DFT results

- free-standing (-111) slab of monoclinic (P21/c) ZrO2 with 5 cation layers, 44 Å² surface cell, 1 H2O added to each of the top and bottom faces: PBEsol on r²SCAN+rVV10 geometries (remark: not checked against measurements) formation energy relative to monoclinic P21/c bulk and gas-phase H2O at 0 K 168.5 meV per cation
- free-standing (110) slab of polar orthorhombic (Pca21) HfO2 with 8 cation layers, bulk P along [001], H2O surface density of 4 per 36 Å² on each of the two faces: r²SCAN+rVV10 (remark: not checked against measurements) formation energy relative to monoclinic P21/c bulk and gas-phase H2O at 0 K -149.4 meV per cation, energy of the parent bulk crystal relative to the bulk monoclinic (P21/c) phase 44.8 meV per cation
- free-standing (111) slab of monoclinic (P21/c) Hf0.5Zr0.5O2 with 5 cation layers, layered Hf/Zr ordering, 2 adsorbed H2O per face, 49 Å² surface cell: PBEsol on r²SCAN+rVV10 geometries (remark: not checked against measurements) formation energy relative to monoclinic P21/c bulk and gas-phase H2O at 0 K 88.4 meV per cation